First-principles data

PBEsol (partly with r2SCAN force constants) + T-matrix and Boltzmann transport predicts that Co on Zn's site in wurtzite ZnO (space group P63mc) (neutral, 3 unpaired electrons, averaged over directions) (remark: the same calculation in r2SCAN missed its lab check; leaves out scattering by the defect's spin or reorientation; the change in the bonds probably reaches beyond the atoms calculated; sensitive to a small gap between the defect's levels) has a critical defect concentration for a 10% drop in κL at 300 K of 3.8e+20 per cm³.